Simulation summary

formula	symmetry	system	theory	remark	formation energy per atom [eV/atom]
intermetallic SrCo2Ga2	Fddd	-	PET-OMat-S (machine-learned potential)	-	-0.22
molybdenum ruthenium silicide MoRu5Si4	P4/mmm	-	DFT-PBEsol	-	-0.59
LaCuAuGa2	I-4m2	-	vdW-DF-cx	-	-0.53
intermetallic Ti3WAl2	P4/mmm	-	DFT-PBEsol	-	-0.31
IrLa4SeS2	P2/m	-	DFT-HSE06	doubtful: it includes the strain energy of another functional's geometry	-1.89
intermetallic AgCd6Sn	P4/mmm	-	DFT-PBEsol	-	0.01
Sc3BiS2	Immm	-	DFT-PBEsol	-	-1.46
Ag2MgSiTe3S	P1	-	DFT-PBEsol	-	-0.32
Zn3Hg5Se4Te4	Cm	Cm order with 58% unlike pairs	DFT (LDA)	doubtful: it includes the strain energy of another functional's geometry	-0.26
calcium platinum germanide CaPtGe2	R-3m	-	DFT-HSE06	doubtful: it includes the strain energy of another functional's geometry	-0.72
intermetallic Hf2NbTl	Cmcm	-	DFT-HSE06	-	0.00
intermetallic MgY2Cu2	P4/mbm	-	DFT-r2SCAN	-	-0.25
iron bismuth fluoride FeBi2F8	C2/m	-	DFT-r2SCAN	-	-2.52
TiOF2	P4/mmm	-	AM05	-	-3.15
ScYCO	P63mc	-	SevenNet-l3i5 (machine-learned potential)	-	-1.83
intermetallic WRh	Amm2	-	DFT-PBEsol	-	-0.07
intermetallic V6PdPt	Pm-3	-	OFR2	-	-0.30
hafnium titanium vanadium nitride HfTiVN4	Cmc21	-	DFT-r2SCAN	-	-1.53
vanadium manganese gallium carbide VMnGaC	P63mc	-	MACE-MPA-0 (machine-learned potential)	-	-0.34
Ag4ZnMgSi2S8	Amm2	-	DFT-r2SCAN	-	-0.68
W3NP	I4/mcm	-	DFT-r2SCAN	-	0.02
hafnium carbide Hf2C3	Cmcm	-	PET-OMat-S (machine-learned potential)	-	-0.09
LaHAt2	R3m	-	r²SCAN+D3(BJ)	-	-1.54
La2RhPt3Sn4	P-4m2	-	PET-OMAD-S (machine-learned potential)	-	-0.85
Ba2Cu2HfS5	C2/m	-	PET-MAD-S 1.6 (machine-learned potential)	-	-1.71
HHgOF	Pmn21	-	DFT-PBEsol	-	-1.05
ordered Sn0.375Ge0.3125Si0.3125	P3m1	-	DFT-PBEsol	-	0.10
intermetallic CoNi2Ga	P4/mmm	-	DFT-HSE06	doubtful: it includes the strain energy of another functional's geometry	-0.27
hafnium tin platinum telluride HfSnPtTe6	P3m1	-	r²SCAN+D3(BJ)	-	-0.52
Au5In2Sn	I4/mmm	-	MS-B86bl	doubtful: it includes the strain energy of another functional's geometry	-0.09
Pd4Ag2ZnGa	P4/mmm	-	rMS-RPBEl	-	-0.43
intermetallic AuPd4NiSn2	Amm2	-	DFT-r2SCAN	doubtful: it includes the strain energy of another functional's geometry	-0.31